Task: estimate the SG4 result for LaPdTe (P-6m2, hexagonal) (remark: without LO-TO splitting).
Answer: highest-frequency Γ mode without LO–TO splitting 197 cm-1